First-principles data

tetragonal Pt8Sn (space group I4/mmm, no. 139) / r2SCAN+SOC / DOS within ~0.2 eV of EF 0.917 states/eV per atom